r2SCAN+U gives Fe17Ti7O32 (P1) a net spin moment of 1.07 μB/atom. r2SCAN+rVV10 predicts that CrHfTiO7 (Pbcm) has a cell volume per atom of 13.1 Å^3/atom. r2SCAN meta-GGA predicts that Ti3Mo2Mn4Al3C6 (Cmcm) has a formation enthalpy of -0.48 eV atom⁻¹. HSE06 hybrid DFT gives Na2MgSc2Te5 (C2/m) a computed lowest direct bandgap of 1.46 eV and a computed electronic band gap Eg with SOC included of 1.16 eV. optB86b-vdW gives SbBr4Cl5 (P-1) a computed Eg of 1.13 eV. r2SCAN meta-GGA gives GdZrO4 (P-1) a ρ of 6.67 g/cc, a signed distance to the hull of all other phases (positive above) of 79 meV per atom and an atomization energy per atom of 6.89 eV atom⁻¹. r2SCAN+rVV10 gives CoIr2S5 (C2/c) a ρ of 7.88 g/cc, a signed distance to the hull of all other phases (positive above) of 73 meV per atom, an atomization energy per atom of 4.91 eV atom⁻¹ and a Fermi-level density of states of 0.10 per eV per atom. r2SCAN+rVV10 predicts that cobaltous sulfide (CoS) (F-43m) has a ρ of 4.34 g/cc and an atomization energy per atom of 4.53 eV atom⁻¹. When CoS (P63/mmc) is measured, the cohesive energy is 4.1 eV per atom. When CoS (phase not stated) is measured, the density is 5.45 g/cm³ (described as amorphous powder). r2SCAN meta-GGA gives PdAgGa2 (P42/mnm) a formation enthalpy of -0.20 eV atom⁻¹. r2SCAN+rVV10 gives Pd5Te4 (C2) a cell volume per atom of 22.8 Å^3/atom. r2SCAN+rVV10 gives LaSc3O6 (Pcca) (no spin) a formation enthalpy of -3.79 eV atom⁻¹. PBEsol+DMFT at 600 K gives Ni2MoO4 (Fd-3m) (double counting: following, bands: pbesol, kelvin: 600) a relative spectral weight of the magnetic ions at the poorer edge of that gap of 65 %.